First-principles data

compound; method; smallest bond length between Hf of the adsorbate and N of the surface [Å]; shortest bond from adsorbate Hf to surface Hf [Å]; smallest bond length between N of the adsorbate and Hf of the surface [Å]; longest intra-adsorbate Hf-N bond length [Å]; longest intra-adsorbate C-N bond length [Å]
Hf(HN(CH3)2)(N(CH3)2)3N adsorbed on Hf/N-terminated HfN(100); rev-vdW-DF2; 2.21; 3.08; 1.98; 2.68; 1.48